First-principles data

SiHI3 on Si-terminated tetragonal MoSi2(112)
functional: optB88-vdW//rev-vdW-DF2
remark: the same calculation in rev-vdW-DF2 missed its lab check on binding energies; a pose with a barely broken bond is lower; some starts fell apart, so it may be short-lived
harmonic free energy of adsorption at 10 Pa (200 °C): 0.47 eV
harmonic free energy of adsorption at 10 Pa (300 °C): 0.73 eV
harmonic free energy of adsorption at 10 Pa (400 °C): 1.00 eV

N2 adsorbed on Ir(111)
functional: optB88-vdW//rev-vdW-DF2
remark: the same calculation in rev-vdW-DF2 missed its lab check on binding energies
harmonic free energy of adsorption at 10 Pa (200 °C): 0.53 eV
harmonic free energy of adsorption at 10 Pa (300 °C): 0.75 eV
harmonic free energy of adsorption at 10 Pa (400 °C): 0.98 eV

SiH3Br adsorbed on the Si-terminated Mo3Si(110) surface
functional: r²SCAN+rVV10//rev-vdW-DF2
remark: the same calculation in rev-vdW-DF2 missed its lab check on binding energies; some starts fell apart, so it may be short-lived
harmonic free energy of adsorption at 10 Pa (200 °C): -0.49 eV
harmonic free energy of adsorption at 10 Pa (300 °C): -0.23 eV
harmonic free energy of adsorption at 10 Pa (400 °C): 0.03 eV

SiCl4 adsorbed on Ru(0001)
functional: optB88-vdW//rev-vdW-DF2
remark: the same calculation in rev-vdW-DF2 missed its lab check on binding energies
harmonic free energy of adsorption at 10 Pa (200 °C): 0.56 eV
harmonic free energy of adsorption at 10 Pa (300 °C): 0.79 eV
harmonic free energy of adsorption at 10 Pa (400 °C): 1.02 eV

SiClI3 adsorbed on the Ni/Si termination of NiSi(111)
functional: rev-vdW-DF2
remark: this method missed its lab check on binding energies
harmonic free energy of adsorption at 10 Pa (200 °C): 0.59 eV
harmonic free energy of adsorption at 10 Pa (300 °C): 0.86 eV
harmonic free energy of adsorption at 10 Pa (400 °C): 1.13 eV

HI adsorbed on the Si-terminated TaSi2(10-12) surface
functional: rev-vdW-DF2
remark: this method missed its lab check on binding energies
harmonic free energy of adsorption at 10 Pa (200 °C): 0.71 eV
harmonic free energy of adsorption at 10 Pa (300 °C): 0.92 eV
harmonic free energy of adsorption at 10 Pa (400 °C): 1.14 eV

Al(C2H5)2I adsorbed on the Al-terminated Al3Ta(110) surface
functional: r²SCAN+rVV10//rev-vdW-DF2
remark: the same calculation in rev-vdW-DF2 missed its lab check on binding energies; some starts fell apart, so it may be short-lived
harmonic free energy of adsorption at 10 Pa (200 °C): -0.50 eV
harmonic free energy of adsorption at 10 Pa (300 °C): -0.21 eV
harmonic free energy of adsorption at 10 Pa (400 °C): 0.08 eV

atomic Br adsorbed on Si-terminated C54-TiSi2(111)
functional: optB88-vdW//rev-vdW-DF2
remark: the same calculation in rev-vdW-DF2 missed its lab check on binding energies
harmonic free energy of adsorption at 10 Pa (200 °C): -1.87 eV
harmonic free energy of adsorption at 10 Pa (300 °C): -1.67 eV
harmonic free energy of adsorption at 10 Pa (400 °C): -1.47 eV